1. TiGeO₄ in I4₁/a, No. 88, (001) surface, 7.7 Å thin film: LDA+U electron affinity (EA) 4.81 eV